First-principles data

formula & system & method & remark & shortest adsorbate–surface Hf–F distance (Hf of the adsorbate, F of the surface) [Å] & shortest adsorbate–surface N–Al distance (N of the adsorbate, Al of the surface) [Å] & elevation of the precursor's Hf above the highest non-hydrogen atom of the undisturbed layer [Å] & net Bader charge of the adsorbed molecule [e] \\
\hline
a-Al$_{2}$O$_{3}$ with 7.2 F/nm² & tetrakis(dimethylamido)hafnium adsorbed on a full inhibitor layer of aniline (bound by aniline → aniline*; 0.9 per nm²), 1.11 nm² cell & r²SCAN+rVV10 & one patch of a glass that a learned potential made; the slab has a lower form & 2.29 & 2.04 & 0.8 & 0.03 \\